YScInN₃ (yttrium scandium indium nitride) in I4mm, (110) face, 4.7 Å film; SevenNet-l3i5 (machine-learned potential); surface formation energy: 0.73 J m⁻²
Cu2Sb-type manganese aluminum germanide(100) surface, 3.8 Å film; GGA-PBEsol; surface formation energy: 1.64 J m⁻²
α-copper indium diselenide(110) surface, 8.3 Å film; GGA-PBE; surface formation energy: 0.31 J m⁻²
intermetallic Ag₂CuAl(112̄0) surface in P3m1, 8.5 Å film; EAM (force field); surface formation energy: 1.20 J m⁻²
Ag3Cd in P63/mmc, (0001) surface, 4.8 Å film; MACE-MPA-0 (machine-learned potential); surface formation energy: 0.62 J m⁻²
intermetallic NbW₂(010) surface in Fmmm, 6.8 Å film; DFT-LDA (remark: doubtful: it includes the strain energy of another functional's geometry); surface formation energy: 3.46 J m⁻²
Br₂Na₄O(001) surface in I4/mmm, 14.5 Å film; PET-OMAD-S (machine-learned potential); surface formation energy: 0.17 J m⁻²
Ti₂VN₃ (titanium vanadium nitride) in I4/mmm, (001) face, 6.3 Å film; PET-OMat-S (machine-learned potential); surface formation energy: 0.90 J m⁻²
intermetallic GaAl₂(001) surface in C2/c, 11.5 Å film; MACE-MPA-0 (machine-learned potential); surface formation energy: 0.63 J m⁻²
BiSeTeTl(112̄0) surface in R3m, 8.7 Å film; PET-OMAD-S (machine-learned potential); surface formation energy: 0.32 J m⁻²
W2MoSi6 in C2/m, (100) surface, 11.7 Å film; GGA-PBEsol; surface formation energy: 2.75 J m⁻²
double perovskite La₂MgO₆Ti(010) surface, 5.7 Å film; SevenNet-0 (machine-learned potential); surface formation energy: 0.91 J m⁻²
hafnium silicate(110) surface in I4₁/amd, 4.7 Å film; MACE-MPA-0+D3(BJ) (machine-learned potential); surface formation energy: 1.55 J m⁻²
GaAlAsSb in P3m1, (11-20) surface, 8.3 Å film; GGA-PBE (remark: doubtful: it includes the strain energy of another functional's geometry); surface formation energy: 0.43 J m⁻²
ZrTi₂NbN₄ (zirconium titanium niobium nitride) in R3m, (112̄0) face, 7.7 Å film; GGA-PBE (remark: doubtful: it includes the strain energy of another functional's geometry); surface formation energy: 2.44 J m⁻²
Ga2AlAs3 in Imm2, (100) surface, 10.0 Å film; r²SCAN; surface formation energy: 0.77 J m⁻²
L12 AuPd₃(111) surface in Pm3̄m, 9.1 Å film; GGA-PBEsol; surface formation energy: 1.54 J m⁻²
BiCuOTe(100) surface in P4/nmm, 8.0 Å film; r²SCAN (remark: doubtful: it includes the strain energy of another functional's geometry); surface formation energy: 0.38 J m⁻²
beta-gallium nitride(110) surface, 14.6 Å film; GGA-PBE (remark: doubtful: it includes the strain energy of another functional's geometry); surface formation energy: 1.88 J m⁻²
Sc₂InN₃ (scandium indium nitride) in C2/m, (100) face, 20.4 Å film; GGA-PBEsol; surface formation energy: 1.07 J m⁻²
FeSSe(100) surface in Pmn2₁, 3.5 Å film; GGA-PBEsol (remark: doubtful); surface formation energy: 1.06 J m⁻²
α-zirconium(0001) surface, 10.3 Å film; GGA-PBE; surface formation energy: 1.62 J m⁻²; vs measured: Zr (α (hcp), P63/mmc): mean surface energy 1.9 J/m²
AlAs₂Ga₂N(100) surface in I4̄m2, 7.6 Å film; PBEsol+D3(BJ) (remark: doubtful: it includes the strain energy of another functional's geometry); surface formation energy: 0.89 J m⁻²
TaVN₂ (tantalum vanadium nitride) in P6̄m2, (112̄0) face, 5.7 Å film; MACE-MPA-0 (machine-learned potential); surface formation energy: 1.86 J m⁻²